Simulation summary

Calculations on Hf4RuCo (P4/mmm) with MACE-MPA-0 (machine-learned potential) yield a volume per atom of 18.2 Å3/atom.